First-principles data

Q: What does r2SCAN meta-GGA give for Pb2PtSe2 (space group P1)?
A: The calculated density is 9.65 g/cm³, the decomposition energy ΔEd (compound minus competing phases) is 90 meV atom⁻¹ and the crystal binding energy relative to isolated atoms is 3.74 eV/atom.